| formula | space group | case | theory | remark | result | measured |
|---|---|---|---|---|---|---|
| Sb2Ti8Zn | C2/m, no. 12 | - | LDA | doubtful: it includes the strain energy of another functional's geometry | energy of formation -0.3 eV/atom | - |
| La2O3 (lanthanum(III) oxide) | R-3c, no. 167 | (0001) facet, 5.1 Å thick | PBEsol+D3(BJ) | doubtful: the pseudopotential, basis or grid may have caused an error | theoretical band gap 3.0 eV | bulk La2O3 (P-3m1): band gap 6.0 eV (indirect, approximate) |
| BaMnCoP2 | - | (100) film, about 8 Å thick | PBEsol+DMFT | - | largest lasting moment of a d shell in the paramagnet 3.017 μB; largest instantaneous moment of a d shell 3.258 μB | - |
| Fe2S2Tl | I4/mmm, no. 139 | Mn_{Fe}, 1 of 10 replaced | MS0 | - | density of states within about 0.4 eV of the Fermi level 0.450 states/eV per atom | - |
| AlCo2SbTa2 | I-42d, no. 122 | (110) facet, 10.2 Å thick | PBEsol | - | work function 4.4 eV | - |
| Cu2STe | I-42d | (110) surface, 5.8 Å film | r2SCAN | - | work function 5.5 eV | - |
| C2Hf4N3Nb | I4mm, no. 107 | neutral V_{Nb}, supercell of 50 atoms | PBEsol | - | density of states within about 0.4 eV of the Fermi level 0.251 states/eV per atom | - |
| Ge4SeTe3 | Cm, no. 8 | Br_{Se}, 1 of 4 replaced | SevenNet-0 (machine-learned potential) | - | substitution energy -0.1 eV | - |
| chalcopyrite AgGaS2 | I-42d | Cr substituting for Ag, 1 in 8 | LDA | - | net spin moment of the cell 4.926 μB; largest spin moment on one atom 4.104 μB | - |
| Al6Ti7 | R-3m, no. 166 | neutral V_{Ti} (6-fold site), 52-atom supercell, Al-rich conditions | PBEsol | - | defect formation energy 0.6 eV | - |
| KSTl | Pnma, no. 62 | - | optB88-vdW | doubtful: it relaxed to a cell whose proportions differ from the given one's by over 8% | theoretical band gap 1.2 eV | - |
| AsCoTe | P213, no. 198 | (001) facet, 5.9 Å thick | HISS | - | theoretical smallest direct gap 1.454 eV | - |